DFT results

KBiSn2O6 [Amm2], +2% uniaxial strain along [010] by PBE -> maximum first-shell bond length around potassium 3.587 Å, mean ε_trans -0.499 %
RbKH4N2 [Pm], +1.5% uniaxial strain along [100] by LDA -> maximum first-shell bond length around potassium 3.047 Å, mean ε_trans -0.440 %
KBiHf2O6 [Pmm2, orthorhombic], at 10 GPa by PBEsol -> maximum first-shell bond length around potassium 3.482 Å, ΔV/V -5.742 %
RbKDy2S4 [C2/m, monoclinic], -1% biaxial strain in the (001) plane by PBE -> maximum first-shell bond length around potassium 3.272 Å, (001) out-of-plane strain 0.527 %